Simulation summary

GeSiCSn (Pmm2, #25) by GGA-PBEsol (remark: doubtful: it includes the strain energy of another functional's geometry) -> ΔEf 0.42 eV/atom
Ta3Nb3CN5 (Cm) by r²SCAN (remark: doubtful: it includes the strain energy of another functional's geometry) -> ΔEf -1.13 eV/atom
Sn4Pb9Si3 (P3m1, #156) by PET-MAD-S 1.6 (machine-learned potential) -> ΔEf 0.26 eV/atom
Au2In (P63/mmc, #194) by AM05 (remark: doubtful: it includes the strain energy of another functional's geometry) -> ΔEf -0.11 eV/atom
CoNi6Cu (P4/mmm, #123) by optB88-vdW (remark: doubtful: it includes the strain energy of another functional's geometry) -> ΔEf 0.02 eV/atom
GeSi3O8 (C2, #5) by GGA-PBEsol -> ΔEf -2.55 eV/atom
B5P2As2Sb (I-4m2, #119) by PET-OMAD-S+D3(BJ) (machine-learned potential) -> ΔEf -0.06 eV/atom
MgSnO2 (P4mm, #99) by r2SCAN+rVV10 (remark: doubtful: it includes the strain energy of another functional's geometry) -> ΔEf -2.00 eV/atom
CuRhAl2 (P4/mmm) by GGA-PBEsol -> ΔEf -0.65 eV/atom
BaSO3 (P21/m, #11) by LDA (remark: doubtful: it includes the strain energy of another functional's geometry) -> ΔEf -2.55 eV/atom [experiment: formation enthalpy -282.6 kcal/mol (298 K)]
Ni2Co3Al5 (P-6m2, #187) by PET-OMat-S (machine-learned potential) -> ΔEf 0.05 eV/atom
Mg5S2Se2Te (R3m) by GGA-PBE -> ΔEf -1.21 eV/atom